* fluorinated wurtzite ZnO(10-10), with 11.9 F per nm², F atom (in F5Mo; bonded to Mo; one of 3 alike) of reacted MoF6 (split into F5MoO (with O from the slab, on Zn) and F (on Zn)), coverage 0.75 per nm²: r²SCAN+rVV10 (remark: the surface is metastable, as it has a lower form; other products may be lower) bond length F-Mo 1.83 Å, height above the adsorbate-free surface's top heavy atom 1.9 Å
* amorphous InGaZnO$_4$ surface at a coverage of 6.9 OH per nm², F atom (in F4Mo; bonded to Mo) of the adsorbed product of the step O-H* + O-MoF5* → (O)2MoF4* + HF (earlier: MoF6 binds at O-H and loses F as HF), adsorption density 0.86 nm⁻²: r²SCAN+rVV10 (remark: one small patch, and a learned potential made the glass; the surface is metastable, as it has a lower form; the product may have lower forms) bond length F-Mo 1.85 Å, height above the adsorbate-free surface's top heavy atom -0.5 Å